According to PBEsol, the La_Sr defect (4-fold site) in Sr5Ge3 [I4/mcm] (5% La substitution) (remark: doubtful: the average over energy may be far from the value at the Fermi level itself, and can even change the other way) has a density of states N(E) averaged over approximately EF ± 0.4 eV of 0.427 states/eV per atom.
According to LDA, V6PdAl [Pm-3] has a density of states N(E) averaged over approximately EF ± 0.4 eV of 1.357 states/eV per atom.
According to PBEsol, the Ti_Nb defect in Hf2NbSb [P4/mmm] (1 out of 8) has a density of states N(E) averaged over approximately EF ± 0.4 eV of 0.715 states/eV per atom.
At the N12 level, the La_Ca defect in CaPd4P2 [P42/mnm] (1 out of 4) shows a density of states N(E) averaged over approximately EF ± 0.4 eV of 0.535 states/eV per atom.